r2SCAN predicts that CsAg2Sb (I4_1/amd, #141) has a theoretical density of 5.00 g/cc and a cohesive energy Ec of 2.43 eV/atom. r2SCAN+U gives K2VO3 (Cmcm, #63) a theoretical density of 3.18 g/cc. r2SCAN+U gives Li2Ni3TiO6 (Fmmm) a theoretical density of 5.13 g/cc and an energy above the lowest-energy combination of other phases of 28 meV/atom. r2SCAN predicts that CuMoS2 (Pc, #7) has a theoretical density of 5.60 g/cc, an energy above the lowest-energy combination of other phases of 218 meV/atom and a cohesive energy Ec of 4.37 eV/atom. PBE predicts that Rb2PdO2 (Immm, #71) has a theoretical density of 5.49 g/cc, an energy above the lowest-energy combination of other phases of -5 meV/atom and a cohesive energy Ec of 3.24 eV/atom. r2SCAN gives full-Heusler YPd2Pb a theoretical density of 10.55 g/cc, an energy above the lowest-energy combination of other phases of 11 meV/atom, a cohesive energy Ec of 4.53 eV/atom and a D(EF) of 0.46 per eV per atom. PBE predicts that UNpSe5 (P4_2mc, #105) has a theoretical density of 8.97 g/cc, an energy above the lowest-energy combination of other phases of -2 meV/atom, a cohesive energy Ec of 4.51 eV/atom and a D(EF) of 1.48 per eV per atom. r2SCAN predicts that Li2CrHO2 (Immm) has a theoretical density of 3.34 g/cc, an energy above the lowest-energy combination of other phases of 18 meV/atom and a cohesive energy Ec of 4.21 eV/atom. r2SCAN predicts that disilver selenide (Ag2Se) (P2_12_12_1, #19) has a theoretical density of 8.11 g/cc, an energy above the lowest-energy combination of other phases of -71 meV/atom, a cohesive energy Ec of 2.89 eV/atom and a D(EF) of 0.02 per eV per atom. Experimentally, it has a density of 8 g/cm³ and a cohesive energy of 2.91 eV per atom (heats of formation). r2SCAN+rVV10 gives KOsI6 (R-3, #148) a theoretical density of 5.61 g/cc, an energy above the lowest-energy combination of other phases of 105 meV/atom and a cohesive energy Ec of 2.61 eV/atom. PBE predicts that CsAu5Se3 (Pmma, #51) has a theoretical density of 7.14 g/cc, an energy above the lowest-energy combination of other phases of 26 meV/atom and a cohesive energy Ec of 2.97 eV/atom. r2SCAN+rVV10 gives SrCrF4 (I4/mcm) a theoretical density of 4.13 g/cc, an energy above the lowest-energy combination of other phases of 25 meV/atom and a cohesive energy Ec of 5.06 eV/atom. When SrCrF4 (I-4c2) is measured, the density is 4.11 g/cm³ (direct density measurement).